CaAg12 in I4/mmm, #139 | DFT (r2SCAN) | reflectance (450 nm) 82 % | reflectance (550 nm) 88 % | reflectance (633 nm) 90 % | reflectance (650 nm) 91 %
AgSbS2 in P2/c, #13 | r²SCAN shifted to the HSE06 gap | refractive index at 589 nm (along b) 3.58 | refractive index at 589 nm (at 8° from a) 3.62 | refractive index at 589 nm (nearly perpendicular to the ab plane) 4.65
PbCuF5 in P-1 | r²SCAN+U | largest spin moment within a sphere 0.77 μB
L12 HfPt3 in Pm-3m, #221 | DFT (r2SCAN) | states at the Fermi level 0.048 per eV per atom
La4MgZn2 in R-3m, #166 | DFT (r2SCAN) | magnetic moment 0.1 μB/atom
BaAgGa6 in P4/mmm, #123 | DFT (r2SCAN) | elastic constant (C11) 90.3 GPa | elastic constant (C12) 40.2 GPa | elastic constant (C13) 40.2 GPa | elastic constant (C33) 118 GPa | elastic constant (C44) 35.1 GPa | elastic constant (C66) 23.0 GPa
In5Sn in C2/m, #12 | DFT (r2SCAN) | resistivity times mean free path along worst axis 10.1 ×10⁻¹⁶ Ω m²
Mn2Fe2Ru in C2/m, #12 | DFT (r2SCAN) | nearest neighbours (Fe–Fe) 2.41 Å | nearest neighbours (Fe–Ru) 2.56 Å | nearest neighbours (Mn–Mn) 2.56 Å | nearest neighbours (Mn–Fe) 2.57 Å
TiTa6Rh in Amm2, #38 | DFT (r2SCAN) | elastic constant (C11) 290 GPa | elastic constant (C12) 153 GPa | elastic constant (C13) 171 GPa | elastic constant (C22) 293 GPa | elastic constant (C23) 146 GPa | elastic constant (C33) 302 GPa
Fe2WGa in Fm-3m, #225 | DFT (r2SCAN) | unscreened plasma energy of free electrons 4.01 eV | lowest plasmon 21.34 eV | sunlight absorbed by an opaque piece 44 % | daylight through a 10 nm film 20 % | mean interband ε2 from 800 to 2500 nm 29
RhBi4 in P4/nbm, #125 | r²SCAN+rVV10 | unscreened plasma energy of free electrons 4.14 eV | least unscreened plasma energy over polarisations 4.04 eV | lowest plasmon 15.10 eV | sunlight absorbed by an opaque piece 36 % | daylight through a 10 nm film 16 % | width of hyperbolic range 0.00 eV
C19H13Cl2NO2S in P-1 | r²SCAN+SOC | valence spin splitting 0.00 meV | valence spin splitting coefficient α 0.00 eV Å | conduction spin splitting 0.00 meV | conduction spin splitting coefficient α 0.00 eV Å
Ba5Pt2O9 in P321, #150 | DFT (r2SCAN) | shear modulus 35.1 GPa | Young's modulus 92.7 GPa | Poisson ratio 0.32 | density 7.58 g/cm³ | hydrostatic bulk modulus 84.8 GPa | universal anisotropy index 0.39
K3PuSb2Te6 in C2/m, #12 | r²SCAN+rVV10 | electron effective mass 18.00 m_e
fluorpyromorphite (Pb5(PO4)3F) | r²SCAN+SOC | valence spin splitting 0.00 meV | valence spin splitting coefficient α 0.00 eV Å | conduction spin splitting 0.00 meV | conduction spin splitting coefficient α 0.00 eV Å
Ra2AcNbO6 in C2/m, #12 | DFT (r2SCAN) | hole mass (normal to the bc plane) 1.1 m_e | hole mass (along c) 2.1 m_e | hole mass (along b) 3.1 m_e